Calculated properties

Q: What does DFT-r2SCAN give for TaVC in P3m1?
A: The Wulff shape elongation is 1, the flatness of the equilibrium crystal habit is 1.03, the fractional area of the dominant set of symmetry-equivalent faces on the Wulff polyhedron is 71 %, the average surface energy γ_avg of the Wulff particle is 2.72 J m-2, the energy of formation of a 5 nm nanocrystal is -0.292 eV atom⁻¹ and the ECS sphericity is 0.88.

Task: estimate the DFT-r2SCAN result for YScO2 (yttrium scandium oxide) in R-3m.
Answer: Wulff shape elongation 1.29, flatness of the equilibrium crystal habit 1, fractional area of the dominant set of symmetry-equivalent faces on the Wulff polyhedron 75 %, average surface energy γ_avg of the Wulff particle 0.986 J m-2, energy of formation of a 5 nm nanocrystal -3.018 eV atom⁻¹ and ECS sphericity 0.87